Computed values

hexagonal Al₃RhSr₂ in No. 194
functional: r²SCAN
distance between nearest aluminum atoms: 2.67 Å
closest Rh–Al contact distance: 2.71 Å
closest Sr–Al contact distance: 3.26 Å

monoclinic GaPt₅ in No. 12
functional: r²SCAN
closest Pt–Ga contact distance: 2.69 Å

orthorhombic AuGaMn in No. 71
functional: r²SCAN
closest Au–Ga contact distance: 2.53 Å
distance between nearest manganese atoms: 2.85 Å

Zr6RhZn5 in Immm
functional: r²SCAN
closest Zr–Rh contact distance: 2.86 Å
closest Zr–Zn contact distance: 2.86 Å

rhombohedral Fe₉HfMg₂ in No. 166
functional: r²SCAN
distance between nearest iron atoms: 2.45 Å
closest Hf–Fe contact distance: 2.85 Å
closest Mg–Fe contact distance: 2.85 Å

Zr4Ti2In3N3 in C2/c
functional: r²SCAN
closest Ti–N contact distance: 2.13 Å
closest Zr–N contact distance: 2.24 Å
distance between nearest indium atoms: 3.05 Å

orthorhombic AtGdSe in No. 59
functional: r2SCAN+rVV10
closest Gd–Se contact distance: 2.86 Å
closest Gd–At contact distance: 3.15 Å

monoclinic AgBa₃Sr in No. 11
functional: r²SCAN
closest Sr–Ag contact distance: 3.22 Å
closest Ba–Ag contact distance: 3.39 Å

cubic DyPo in No. 225
functional: r2SCAN+rVV10
closest Dy–Po contact distance: 3.13 Å

YCuZn in P-6m2
functional: r²SCAN
closest Cu–Zn contact distance: 2.47 Å
closest Y–Cu contact distance: 3.07 Å

CaGaI3 in C2/m
functional: r2SCAN+rVV10
closest Ca–I contact distance: 3.11 Å
closest Ga–I contact distance: 3.21 Å

Sr2CaGa in P4/mmm
functional: r²SCAN
closest Sr–Ga contact distance: 3.34 Å
distance between nearest calcium atoms: 3.95 Å

monoclinic GeInSc₂ in No. 11
functional: r²SCAN
closest In–Ge contact distance: 2.76 Å
closest Sc–Ge contact distance: 2.81 Å

monoclinic BNi₃Si in No. 12
functional: r²SCAN
distance between nearest boron atoms: 1.81 Å
closest Ni–B contact distance: 2.01 Å
closest Ni–Si contact distance: 2.23 Å

tetragonal Cu₂GeInLa in No. 129
functional: r²SCAN
closest Cu–Ge contact distance: 2.39 Å
closest Cu–In contact distance: 2.69 Å
closest La–Cu contact distance: 3.20 Å

Hf3V4P4 in Immm
functional: r²SCAN
closest V–P contact distance: 2.35 Å
closest Hf–P contact distance: 2.63 Å

monoclinic CuGdS₂ in No. 14
functional: r²SCAN
closest Cu–S contact distance: 2.30 Å
closest Gd–S contact distance: 2.78 Å

BaMgCuGa in R3m
functional: r²SCAN
closest Mg–Cu contact distance: 2.63 Å
closest Mg–Ga contact distance: 2.71 Å
closest Ba–Cu contact distance: 3.17 Å

Sr2MgAu2 in C2/m
functional: r²SCAN
closest Mg–Au contact distance: 2.75 Å
closest Sr–Au contact distance: 3.23 Å

monoclinic C₆H₆Br₂O₃ in No. 15
functional: r2SCAN+rVV10
closest H–O contact distance: 0.98 Å
closest C–H contact distance: 1.08 Å
closest C–O contact distance: 1.35 Å
distance between nearest carbon atoms: 1.38 Å
closest C–Br contact distance: 1.89 Å

MnCu14Zn in Amm2
functional: r²SCAN
distance between nearest copper atoms: 2.52 Å
closest Cu–Zn contact distance: 2.54 Å
closest Mn–Cu contact distance: 2.55 Å

rhombohedral Na₂O₈Ti₃Zn in No. 160
functional: r²SCAN
closest Zn–O contact distance: 1.88 Å
closest Ti–O contact distance: 1.90 Å
closest Na–O contact distance: 2.25 Å

La4PtAg3 in Pmm2
functional: r²SCAN
closest La–Pt contact distance: 2.98 Å
distance between nearest silver atoms: 3.00 Å
closest Pt–Ag contact distance: 3.08 Å
closest La–Ag contact distance: 3.17 Å

rhombohedral BaCuIrRh in No. 160
functional: r²SCAN
closest Rh–Ir contact distance: 2.52 Å
closest Ir–Cu contact distance: 2.55 Å
closest Ba–Cu contact distance: 3.04 Å

orthorhombic MgNi₂Y₆ in No. 71
functional: r²SCAN
distance between nearest nickel atoms: 2.36 Å
closest Y–Ni contact distance: 2.74 Å
closest Y–Mg contact distance: 3.08 Å

tetragonal AuCa₂CoN in No. 123
functional: r²SCAN
closest Co–N contact distance: 1.77 Å
closest Ca–N contact distance: 2.51 Å
closest Ca–Au contact distance: 3.08 Å

tetragonal ordered ScIn₀.₅Al₀.₅ in No. 139
functional: r²SCAN
closest Sc–Al contact distance: 3.07 Å
closest Sc–In contact distance: 3.07 Å

triclinic C₈H₁₁N₃O₆S in No. 2
functional: r2SCAN+rVV10
closest O–S contact distance: 1.46 Å

Ca3Ag4Zn4 in C2/m
functional: r²SCAN
closest Ag–Zn contact distance: 2.56 Å
closest Ca–Ag contact distance: 3.19 Å

Mg5Ga in Cmmm
functional: r²SCAN
closest Mg–Ga contact distance: 3.03 Å
distance between nearest magnesium atoms: 3.03 Å

Y4C2PH in Cmcm
functional: r²SCAN
closest Y–H contact distance: 2.18 Å
closest Y–C contact distance: 2.45 Å
closest Y–P contact distance: 2.82 Å

KLa2TaO6 in C2/m
functional: r²SCAN
closest Ta–O contact distance: 1.84 Å
closest La–O contact distance: 2.37 Å
closest K–O contact distance: 2.62 Å